First-principles data

PBE run on Al6P3As2Sb (space group C2) (remark: doubtful: it includes the strain energy of another functional's geometry) finished: formation energy = -0.5 eV atom⁻¹
PBEsol run on PbSnSSe (space group R3m), neutral S antisite on the Sn site (S_Sn), 28-atom cell, from the pure elements finished: energy of formation = 2.0 eV
PBEsol run on Ge5SSe2Te2 (space group R3m), (11-20) surface, 6.0 Å film finished: IP = 4.8 eV
HSE06@PBE run on In3AlGa2P3As3 (010) (space group Cm), 18.3 Å film finished: calculated smallest valence-to-conduction band gap at the same k-point = 1.525 eV
RPBE run on ordered Si2.5Ge1.5C (space group C2), substitutional Bi on the Ge site (Bi_Ge) (site 1 of 2), 1 in 9 finished: calculated largest gap near E_F = 0.392 eV, calculated gap between the highest occupied and lowest unoccupied levels = 0.000 eV
PBEsol run on Cd2ZnS3 (space group P3m1), substitutional As on the S site (As_S) (next to 4 Cd), 1 in 12 (remark: doubtful: the moment doesn't fit the electron count, so bands are partly filled on this k-mesh) finished: total spin moment per cell = 0.556 μ_B, max. atomic spin moment m_s = 0.150 μ_B
LDA run on MnP-type NiSi (space group Pnma), Sn substituting for Si, 1 in 16 finished: electronic density of states near the Fermi level (within about 0.4 eV) = 0.297 states/eV per atom
PET-OMat-S (machine-learned potential) run on MgCd (space group Pmma), (110) surface, 8.2 Å film finished: surface energy per unit area = 0.5 J/m2